Compound	Symmetry	System	Functional	Remark	Result
oxidation of the Si–H bond in the silicon cluster model SiH2(SiH3)–H by aqueous H2SO5	-	3 further explicit waters, etchant at 1 mol/L, its parts already together, one-step oxidation	DLPNO-CCSD(T)/CBS//B3LYP-D4 plus ωB97M-V/SMD solvation	this method missed its lab check; the change with temperature is unreliable; B3LYP-D4 and ωB97M-V disagree, so the saddle may be misplaced	per-bond log10 TST rate (rate in s⁻¹) for 1 M preassociated etchant at T = 80 °C -5.2; per-bond log10 TST rate (rate in s⁻¹) for 1 M preassociated etchant at T = 130 °C -3.8
rutile GeO2	P42/mnm	As on Ge's site next to As on Ge's site, in its lowest form at each charge	HSE	not checked against measurements	ΔEf (q = 0) at a hydrostatic volume change ΔV/V0 = -1.5% 209 meV; ΔEf (q = 0) at a hydrostatic volume change ΔV/V0 = +1.5% -204 meV; change in defect formation energy at -2% biaxial strain in the (001) plane for charge state 0 260 meV; change in defect formation energy at +2% biaxial strain in the (001) plane for charge state 0 -220 meV; ΔEf (q = 0) at -1% strain under uniaxial stress along [100] 31 meV; ΔEf (q = 0) at +1% strain under uniaxial stress along [100] -35 meV
a single Ga adatom on W(100)	-	-	RPBE	the same calculation in r2SCAN+rVV10 missed its lab check on barriers	minimum activation energy for surface diffusion by hopping 1.050 eV; second-lowest directional hopping barrier for surface diffusion 1.320 eV; adatom–surface atom exchange barrier, Eex 1.773 eV
OH-terminated amorphous HfO2 (6.7 OH nm⁻²)	-	C atom (in C6H17HfN2O; bonded to 3 H and C; one of 2 alike) of the adsorbed product of the step O-Hf(NEtMe)3* + H2O → O-Hf(NEtMe)2(OH)* + HNEtMe (earlier: Hf(NEtMe)4 binds at O-H and loses NEtMe as HNEtMe), coverage 0.84 per nm²	r2SCAN ΔSCF on r2SCAN+rVV10 geometries	not checked against measurements; one small patch, and a learned potential made the glass; the product may have lower forms	C 1s photoelectron peak shift on the binding-energy scale, taking C bonded to 3 H and one C in vapor-phase TEMAH as zero -0.97 eV; initial-state effect on the C 1s BE shift relative to the C atom bonded to 3 H and C in Hf(NEtMe)4 vapor -0.28 eV; C 1s CLS final-state contribution (ref. C bonded to 3 H and C, gaseous Hf(NEtMe)4) -0.69 eV
clean Cu(100)	-	surface Cu atom (bonded to H and 8 Cu; level with the adsorbate-free surface's top heavy atom; one of 4 alike) beside the adsorbed product of the step NH3 → NH2* + H* (NH3 dissociates at a bond to H), coverage 0.99 per nm²	r2SCAN ΔSCF on r2SCAN+rVV10 geometries	the product may have lower forms	Cu 2p3/2 binding energy (referenced to the Fermi level, calibrated to one measured line) 932.61 eV; Cu 2p3/2 binding energy shift relative to the substrate peak -0.19 eV; initial-state component of the Cu 2p3/2 binding energy shift with respect to the substrate line -0.45 eV; final-state contribution to the Cu 2p3/2 core-level shift relative to the substrate peak 0.26 eV
NH2NH on the hfac-covered Ir(211) surface (1.6 hfac nm⁻²)	-	1.82 nm² cell, hfac: hexafluoroacetylacetonate	optB88-vdW//rev-vdW-DF2	the same calculation in rev-vdW-DF2 missed its lab check on clean surfaces	formation energy ΔEf with respect to gaseous NH3 and H2 -0.08 eV
a-HfF4	-	reaction Hf* + 4 F* + 4 H2(g) → Hf vacancy + HfH4(g) + 4 HF(g) at a top Hf atom (originally bonded to 6 F), 1.39 nm² cell	HSE06-D3(BJ)//r2SCAN+rVV10	r2SCAN+rVV10 missed its lab check on which materials etch; one site of one small amorphous model	net reaction energy per atom removed 11.53 eV
the first intermediate in the aqueous cleavage of the Si-Si bond of SiH(OH)-Si on an edge of a ten-atom cage cut from silicon and capped with H, as on a (100) face (a cluster model of silicon) by HF2⁻ with NH4⁺	-	3 further explicit waters, etchant at 1 mol/L, its parts already together, associative path; at this point: adduct	B3LYP-D4/C-PCM	-	distance between the central Si and the leaving Si 2.491 Å; Si–F bond distance (new bond) 1.804 Å; ∠(new bond, bond to LG) 173 °
tetragonal (P42/nmc) HfO2 with 12.5% Y on the cation sublattice and 3.12% compensating vacancies on the O sublattice, the dopants clustered on neighbouring sites	-	stress-free, Hf28Y4O62 cell	GGA-PBEsol	the tetragonal cell has distorted in this method	pseudocubic long-axis length 5.165 Å
(101)-oriented alpha-cristobalite SiO2 with 4.9 Q3 Si-OH surface sites per nm²	-	band of the Si-O stretch of OH bonded to Si (mixed with the bend of OH bonded to Si; motion of the slab's own bonds; 5 modes per cell) at the reacting site before the step Zn-O-H* + HfCl4 → Zn-O-HfCl3* + HCl (earlier: ZnMe2 binds at O-H and loses Me as CH4, then H2O replaces the grafted group's Me with OH, releasing CH4), 1.6 nm² cell	r2SCAN+rVV10	such values missed their lab check in r2SCAN+rVV10	minimum harmonic wavenumber among the band's modes 891 1/cm; ω_harm (highest mode of the band) 983 1/cm; band position in the harmonic approximation with the electric vector perpendicular to the surface 939 1/cm; IR frequency in the harmonic approximation, with the E-field along the surface 924 1/cm
a free-standing (01-12) film of 8 cation layers cut from α (corundum, R-3c) Al2O3	-	indexed on a 4.8 × 4.8 × 13.0 Å cell, 2×2 cell, bare, doped with 2 Mg for Al and 1 O vacancy per 97 Å² cell, dopants in the middle layers	LDA on r2SCAN+rVV10 geometries	not checked against measurements	solution energy (taking up rock-salt MgO and giving off corundum) 1.574 eV per Mg; absolute change on doping in the vacuum-level difference between the two faces 0.26 eV
C dangling bond (backed by three Si, a C adatom over a second-layer C) with added SH near the interface of SiO2 on the polar faces of 4H-SiC	-	0.4 Å into the amorphous SiO2 from interface 1, the Si face, (0001), of 4H-SiC against SiO2	HSE	one site in one model; shallow levels aren't counted; a lower structure may be missing; the passivant also bonds to other atoms; the defect moves or rebonds away from this site; a nearby site is lower; a lower state of another sort isn't counted; its depth differs with its charge	stable charge state at the VBM of 4H-SiC 2 e; defect charge state with the Fermi level at the conduction band edge of 4H-SiC 0.00 e
Si(100)-p(2×2) (clean, buckled dimers)	-	N atom (in C2H6N; bonded to 2 C, and to Si of the surface) of reacted Ta(NMe2)5 (split into C6H18N3Ta (on Si) and 2 × C2H6N (on Si)), coverage 0.85 per nm²	HSE06 ΔSCF on r2SCAN+rVV10 geometries	not checked against measurements; other products may be lower	N 1s binding energy shift with respect to N bonded to 2 C and Ta in gaseous pentakis(dimethylamido)tantalum, average of 5 such atoms 0.46 eV
wurtzite GaN co-doped with Be (8.33% of cation sites) and Zr (8.33% of cation sites)	-	stress-free, one quasi-random Ga40Be4Zr4N48 cell, lowest unconstrained path found for polarization reversal in 48 formula units	HSE06 on r2SCAN+rVV10 geometries	-	calculated VBM–CBM gap (at the transition state) 3.02 eV
the gas-phase dissociation MgCp(SiMe3) → Mg(SiMe3) + Cp	-	-	ωB97M-V//ωB97X-D3(BJ)	not checked against measurements	BDE(0 K) 3.67 eV
Zr-doped Ru(0001)/bcc Ta(110) coincidence interface	-	one solute atom per 0.76 nm², matched at 6:5 surface cells, rotated by 19.5°, Ta strained by 0.2% and -1.8%	RPBE	the same calculation in r2SCAN missed its lab check; an idealized interface, with no sites tried inside the Ta; the conductor would break within itself first	change in Griffith work of interfacial separation per solute atom (Rice-Wang, negative if embrittling), solute on the tantalum fracture surface 1.03 eV